Calculated properties

With LAK on r2SCAN geometries, we obtain for an O atom (bonded to 3 In and 1 Ga at 1.90 to 2.26 Å) in amorphous In-Ga-O with In:Ga = 2:1 (non-defective cell, melt-quench realization 4) (remark: such values missed their lab check; a learned potential made the glass) a quadrupole coupling C_Q of ¹⁷O of -3.07 MHz.
Calculations on an O atom (bonded to 1 In and 2 Ga; 2.44 Å from the defect) at an O vacancy (charge +2; the missing O was bonded to 1 In, 1 Ga and 1 Zn; nearest metals Zn at 1.8 Å, In at 2.3 Å, Ga at 2.5 Å, Ga at 3.5 Å and In at 4.0 Å) in InGaZnO4 (amorphous, low density, 5.24 g/cm³) with HSE06 on r2SCAN geometries (remark: such values missed their lab check; a learned potential made the glass; includes a lasting rearrangement of the glass) yield a quadrupole coupling C_Q of ¹⁷O of 6.62 MHz.
With TASK on r2SCAN geometries, we obtain for SiGe (F-43m) with 6.25% of the Ge atoms replaced by Mg (1.5×10²¹ cm⁻³) (ordered alloy phase, periodic dopants in the neutral charge state, undoped r2SCAN lattice vectors, spin-orbit effects omitted) (remark: not checked against measurements) a dopant scattering potential for holes (rms matrix element times cell volume, between states 0.80 Å⁻¹ apart and 0.36 eV from the band edge) of 230 eV Å³.
With r²SCAN, we obtain for Mg on In's site in bixbyite In2O3 in Ia-3 (charge -1, S6 symmetry, atom: the defect's Mg, with 6 O as neighbours) an on-site force constant (stiffest axis, with all other atoms held) of 8.83 eV/Å², an on-site force constant (middle axis, with all other atoms held) of 8.81 eV/Å² and an on-site force constant (softest axis, with all other atoms held) of 6.08 eV/Å².
Calculations on an O atom (bonded to 1 Ga and 2 Zn; 3.71 Å from the defect) at interstitial H (charge -1; as a hydroxyl; nearest metals Ga at 2.4 Å, Zn at 2.7 Å, Ga at 2.8 Å, Ga at 3.0 Å and Ga at 3.0 Å) in amorphous Ga-Zn oxide (Ga:Zn = 2:1) with r²SCAN (remark: not checked against measurements; a learned potential made the glass; metals trap two of the electrons; without the cell's charged background, about 0.2 eV higher per unit of positive charge; with the core hole its sign may differ) yield an initial-state O 1s binding-energy shift (relative to its element's mean in the defect-free film) of -0.01 eV and an initial-state O 1s binding-energy shift (relative to the same atom without the defect) of 0.06 eV.
With rev-vdW-DF2, we obtain for CH3_ad on the rhodium (211) facet already bearing Cp ligands at a surface density of 1.7 nm⁻² (supercell area of 1.78 nm²) (remark: the search may have missed a lower arrangement of the layer) a shortest bond from adsorbate C to surface Rh of 2.10 Å, a shortest bond from adsorbate H to surface Rh of 1.93 Å and a longest C-H bond length within the adsorbate of 1.15 Å.
Calculations on near-interfacial V_O (H added) in SiO2/Si(001) (5.3 Å into the a-SiO2 from interface 1) with HSE06 (remark: one site in one model; one charge is only metastable; this method missed its lab check) yield a transition level above valence band of Si (0/-1) of 1.37 eV.
Calculations on Al on Zr's site next to La on Zr's site in monoclinic ZrO2 in P21/c (charge -1, spin 1/2, about C1 symmetry, nucleus: Zr with 7 O at 2.02 to 2.34 Å, 3.62 Å from the atom with the most spin) with HSE06 (remark: this charge is never the stable one; the isotropic part is numerically unsure by about 3 MHz; the isotropic part lacks core polarization) yield an isotropic ⁹¹Zr hyperfine coupling a of 3.65 MHz.
With r²SCAN, we obtain for interstitial O in amorphous In-Ga-Zn-O with an In:Ga:Zn atomic ratio of 1:2:1 (charge -2, as an oxide ion, with O bonded to Ga at 1.89 Å, Ga at 1.89 Å, Ga at 1.96 Å, Zn at 2.22 Å) (remark: a learned potential made the glass) a highest harmonic wavenumber of the defect's atoms, with the host held of 647 cm-1 and a Bader charge of that O of -1.34 e.
Calculations on the reaction SiCl3* + H* → SiCl2* + HCl(g) (elimination from an adsorbed fragment; the group's Cl leaves with the other site's H) at two neighbouring atoms of a step's edge (Si-SiCl3 and Si-H) on otherwise hydrogen-covered silicon (001)-(2×1) surface with SB steps in the nonrebonded configuration (4.73 nm² supercell) with rev-vdW-DF2//r2SCAN+rVV10 (remark: not checked against measurements) yield a reaction energy (to the separated products, at the best site found) of 2.15 eV.
Calculations on an unsupported Ø 0.65 nm nanowire with [10-10] axial orientation, made of Al3Pt2 in P-3m1, No. 164 (15 atoms/cell, cell formula Al9Pt6) with r²SCAN (remark: partly reconstructed from the ideal cut) yield a mean change in bond length on relaxing from the ideal cut of 1.2 % and a largest distance between nuclei across the wire of 5.0 Å.
Calculations on N on O's site next to Si on Hf's site in HfO2 in Pca21 (charge +1, at a 3-fold site of O, C1 symmetry, atom: the defect's Si, with 3 O and 1 N as neighbours) with r²SCAN yield an on-site force constant (stiffest axis, with all other atoms held) of 44.5 eV/Å², an on-site force constant (middle axis, with all other atoms held) of 36.8 eV/Å² and an on-site force constant (softest axis, with all other atoms held) of 25.1 eV/Å².
With RPBE at r2SCAN's lattice, we obtain for a beryllium–boron defect pair (Be_Si–B_Si) in 4H-CSi (4H polytype, charge -1, C1 symmetry, local vibrational mode: the highest of 3, mainly a stretch of C-B) (remark: may lie within the host's longitudinal optical band) a harmonic wavenumber of 957 cm-1.
Calculations on Mo(CH2CHCHCH2)3* → Mo(CH2CHCHCH2)2(CH2CHCHCH)* + H* on Mo(110) precovered with 9.1 NH/nm² (supercell area of 1.75 nm²) with RPBE//rev-vdW-DF2 (remark: an adsorbed state may be short-lived; the layer has a lower arrangement that the search missed; the barrier may be too low, as DFT didn't follow the whole path; the reactant is unbound in this method, so this means little) yield an activation barrier from the adsorbed reactant of 1.28 eV.
Calculations on the reaction AlH(CH3)2* → AlH(CH3)* + CH3* on Al-terminated RuAl(100) precovered with 1.9 tmm per nm² (1.07 nm² cell, tmm: trimethylenemethane) with rev-vdW-DF2 (remark: this method missed its lab check on clean surfaces' barriers) yield an activation barrier from the adsorbed reactant of 1.08 eV, a reverse activation barrier from the separately adsorbed products of 0.68 eV, an energy of the transition state relative to the gas-phase reactant of -0.91 eV and an energy of the transition state less that on the clean surface, both relative to the gas of 0.41 eV.
With HSE06, we obtain for an iridium-on-gallium substitution in GaN (charge 0, spin 1, about Cs symmetry, nucleus: N with 3 Ga at 1.92 to 1.93 Å and 1 Ir at 2.13 Å, 2.13 Å from the atom with the most spin) a principal ¹⁴N hyperfine value (smallest in size) of 12.2 MHz, a principal ¹⁴N hyperfine value (middle in size) of 15.2 MHz, a principal ¹⁴N hyperfine value (largest in size) of 23.6 MHz and a core-polarization part of the isotropic ¹⁴N hyperfine coupling of -4.37 MHz.